Computed values

Mg4SnTeSe4 (Cm) by DFT-HSE06 (remark: doubtful: the cell and its end members may not have kept one structure) → formation energy referenced to the Imm2 phases of Mg₄SnTe₅ and Mg₄SnSe₅ 6.601 meV atom⁻¹